When F8 Ir2 Ni1 (C2/m, monoclinic) is calculated with r2SCAN+U, the electron effective mass m* is 5.70 m₀.
When struvite-type KMgAsO4·6H2O is calculated with r2SCAN+rVV10, the electron effective mass m* is 0.52 m₀.
When C22H26O4 (P-1, triclinic) is calculated with r2SCAN+rVV10, the electron effective mass m* is 3.00 m₀.
When Mn2 O5 P1 (Pnma, orthorhombic) is calculated with r2SCAN+U, the electron effective mass m* is 3.00 m₀.
When Ce1 Np1 S3 (Pnma, orthorhombic) is calculated with r2SCAN, the electron effective mass m* is 0.86 m₀.
When Cs2SiTe2S (C2/m) is calculated with r2SCAN+rVV10, the electron effective mass m* is 1.40 m₀.
We ran r2SCAN+rVV10 on Ba2TeCl2 (P-3m1) and found that its electron effective mass m* is 0.66 m₀.
When C8H14N4O (P-1, triclinic) is calculated with r2SCAN+rVV10, the electron effective mass m* is 5.90 m₀.